## CH2N(ads) → CH2(ads) + N(ads) on the Ru(0001) surface
harmonic transition-state theory on rev-vdW-DF2 results
remark: this method missed its lab check on barriers
log10(k_f/s⁻¹) at 200 °C: -0.9
log10(k_f/s⁻¹) at 300 °C: 1.7
log10(k_f/s⁻¹) at 400 °C: 3.5
log10 of the reverse rate coefficient in s⁻¹ per surface site at 300 °C, for unit coverages of the reacting species: -2.9